Computed values

We ran LAK on r2SCAN geometries on an O atom (bonded to 1 In, 1 Ga and 3 Zn; 3.12 Å from the defect) at interstitial H (charge +1; as a hydroxyl; nearest metals Zn at 2.5 Å, Zn at 2.5 Å, Zn at 2.6 Å, In at 2.7 Å and In at 3.2 Å) in a-InGaZnO (In:Ga:Zn = 2:1:3) (remark: such values missed their lab check; a learned potential made the glass; includes a lasting rearrangement of the glass) and found that its ¹⁷O quadrupole coupling constant (C_Q) is 0.48 MHz.
When an O atom (bonded to 2 In and 1 Ga at 1.84 to 2.29 Å) in amorphous oxide of In and Ga in the atomic ratio 1:2 (defect-free, quenched sample 8) is calculated with r2SCAN meta-GGA (remark: such values missed their lab check; a learned potential made the glass), the ¹⁷O quadrupole coupling constant (C_Q) is 5.37 MHz and the EFG tensor asymmetry is 0.55.
We ran r2SCAN meta-GGA on an O atom (bonded to 3 In and 1 Zn; 3.05 Å from the defect) at interstitial H (charge -1; as H on metal; nearest metals In at 1.7 Å, In at 1.8 Å, In at 2.7 Å, Zn at 3.4 Å and Zn at 3.6 Å) in amorphous oxide of In and Zn in the atomic ratio 5:1 (remark: such values missed their lab check; a learned potential made the glass; usually not the lowest form at this charge) and found that its ¹⁷O quadrupole coupling constant (C_Q) is 1.85 MHz and its EFG tensor asymmetry is 0.78.
When an O atom (bonded to 4 In; 2.74 Å from the defect) at interstitial H (charge -1; as H on metal; nearest metals In at 1.9 Å, In at 2.7 Å, In at 2.9 Å, In at 3.1 Å and In at 3.2 Å) in amorphous In₂O₃ (a-In₂O₃) is calculated with r2SCAN meta-GGA (remark: such values missed their lab check; a learned potential made the glass; usually not the lowest form at this charge), the ¹⁷O quadrupole coupling constant (C_Q) is -3.30 MHz and the EFG tensor asymmetry is 0.27.